{"compound": "Pt2Al3", "space_group": "P-3m1", "method": "r2SCAN meta-GGA", "rms displacement along one axis at 298 K (Pt) [Å]": 0.063, "rms displacement along one axis at 298 K (Al) [Å]": 0.076}